Simulation summary

## Al2PAsO8 (space group #65), +1.2% [001]/[100] shear strain
PBEsol results
remark: without LO-TO splitting
highest Γ-point phonon frequency: 864 cm⁻¹

## HfTiSi (space group #129)
MACE-MPA-0 (machine-learned potential) results
remark: without LO-TO splitting
highest Γ-point phonon frequency: 313 cm⁻¹

## CsKPdC2 (space group #156)
vdW-DF-C09 results
remark: without LO-TO splitting
highest Γ-point phonon frequency: 1828 cm⁻¹

## LiCdInSe3 (space group #8), +2.4% equibiaxial strain in (001)
PBEsol results
remark: without LO-TO splitting
highest Γ-point phonon frequency: 373 cm⁻¹